DFT results

tetragonal Co2 Nb1 V1 [P4/mmm, no. 123] by r²SCAN -> average Nb Bader charge 0.83 e, average V Bader charge 0.90 e, average Co Bader charge -0.87 e